First-principles data

Q: What does r2SCAN+U+rVV10 give for orthorhombic VSiF₇ [Immm] (remark: the magnetic order is undecided)?
A: The largest atomic moment is 1.56 μB, the magnetisation is 0.17 T and the lead of parallel spins over the best other order is 0.0 meV per magnetic atom.